{"formula": "La₂MgZn₃Ga₄", "sg": "No. 115", "xc": "r2SCAN meta-GGA", "electrons per atom (filled shells, La 5d)": 2.4, "band centre from the Fermi level (filled shells, La 5d) [eV]": -2.12, "electrons per atom (filled shells, La 4f)": 0.2, "band centre from the Fermi level (filled shells, La 4f) [eV]": -1.46, "electrons per atom (filled shells, Zn 3d)": 9.9, "band centre from the Fermi level (filled shells, Zn 3d) [eV]": -7.46}
{"formula": "La₄Fe₃In₁₆", "sg": "No. 123", "xc": "r2SCAN meta-GGA", "electrons per atom (filled shells, La 5d)": 2.4, "band centre from the Fermi level (filled shells, La 5d) [eV]": -2.30, "electrons per atom (filled shells, La 4f)": 0.1, "band centre from the Fermi level (filled shells, La 4f) [eV]": -1.28, "electrons per atom (filled shells, Fe 3d)": 6.7, "band centre from the Fermi level (filled shells, Fe 3d) [eV]": -2.70}
{"formula": "KCoF₄", "sg": "No. 63", "xc": "r2SCAN+U", "electrons per atom (filled shells, K 3p)": 6.0, "band centre from the valence band top (filled shells, K 3p) [eV]": -9.63, "electrons per atom (filled shells, Co 3d)": 6.6, "band centre from the valence band top (filled shells, Co 3d) [eV]": -4.21, "electrons per atom (filled shells, F 2p)": 5.7, "band centre from the valence band top (filled shells, F 2p) [eV]": -1.99}
{"formula": "LiCo₂Ge", "sg": "No. 225", "xc": "r2SCAN meta-GGA", "electrons per atom (filled shells, Co 3d)": 8.1, "band centre from the Fermi level (filled shells, Co 3d) [eV]": -1.51, "electrons per atom (filled shells, Ge 4s)": 1.4, "band centre from the Fermi level (filled shells, Ge 4s) [eV]": -9.68, "electrons per atom (filled shells, Ge 4p)": 3.3, "band centre from the Fermi level (filled shells, Ge 4p) [eV]": -4.04}
{"formula": "Au₈InSb₂", "sg": "No. 2", "xc": "r2SCAN meta-GGA", "electrons per atom (filled shells, Sb 5s)": 1.8, "band centre from the Fermi level (filled shells, Sb 5s) [eV]": -9.52, "electrons per atom (filled shells, Sb 5p)": 3.4, "band centre from the Fermi level (filled shells, Sb 5p) [eV]": -3.92}
{"formula": "Sr₂MnZrSe₅", "sg": "No. 36", "xc": "r2SCAN+rVV10", "electrons per atom (filled shells, Mn 3d)": 5.4, "band centre from the valence band top (filled shells, Mn 3d) [eV]": -2.46, "electrons per atom (filled shells, Zr 4d)": 2.6, "electrons per atom (filled shells, Se 4p)": 5.0, "band centre from the valence band top (filled shells, Se 4p) [eV]": -2.27}
{"formula": "BaTa(BF₄)F₆", "sg": "No. 13", "xc": "r2SCAN meta-GGA", "electrons per atom (filled shells, Ba 5p)": 6.0, "band centre from the valence band top (filled shells, Ba 5p) [eV]": -8.10, "electrons per atom (filled shells, Ta 5d)": 2.0, "band centre from the valence band top (filled shells, Ta 5d) [eV]": -3.01, "electrons per atom (filled shells, B 2p)": 0.8, "band centre from the valence band top (filled shells, B 2p) [eV]": -3.94}
{"formula": "La₅IrAg₂", "sg": "No. 55", "xc": "r2SCAN meta-GGA", "electrons per atom (filled shells, La 5d)": 2.2, "band centre from the Fermi level (filled shells, La 5d) [eV]": -1.65, "electrons per atom (filled shells, La 4f)": 0.1, "band centre from the Fermi level (filled shells, La 4f) [eV]": -1.80, "electrons per atom (filled shells, Ir 5d)": 7.8, "band centre from the Fermi level (filled shells, Ir 5d) [eV]": -3.01}
{"formula": "Sr₃AtO₆", "sg": "No. 148", "xc": "r2SCAN meta-GGA", "electrons per atom (filled shells, At 6p)": 1.8, "band centre from the Fermi level (filled shells, At 6p) [eV]": -5.78, "electrons per atom (filled shells, O 2p)": 5.1, "band centre from the Fermi level (filled shells, O 2p) [eV]": -2.45}
{"formula": "Sc₄Pd₅Cu", "sg": "No. 123", "xc": "r2SCAN meta-GGA", "electrons per atom (filled shells, Sc 3d)": 1.7, "band centre from the Fermi level (filled shells, Sc 3d) [eV]": -2.48, "electrons per atom (filled shells, Pd 4d)": 9.3, "band centre from the Fermi level (filled shells, Pd 4d) [eV]": -3.58, "electrons per atom (filled shells, Cu 3d)": 9.8, "band centre from the Fermi level (filled shells, Cu 3d) [eV]": -2.39}
{"formula": "Cs₂Dy₂NpS₆", "sg": "No. 12", "xc": "r2SCAN+rVV10", "electrons per atom (filled shells, S 3p)": 4.8, "band centre from the valence band top (filled shells, S 3p) [eV]": -1.84}
{"formula": "CuRh₅S₈", "sg": "No. 216", "xc": "r2SCAN meta-GGA", "electrons per atom (filled shells, Cu 3d)": 9.6, "band centre from the Fermi level (filled shells, Cu 3d) [eV]": -2.67, "electrons per atom (filled shells, Rh 4d)": 7.8, "band centre from the Fermi level (filled shells, Rh 4d) [eV]": -3.01, "electrons per atom (filled shells, S 3p)": 4.4, "band centre from the Fermi level (filled shells, S 3p) [eV]": -4.35}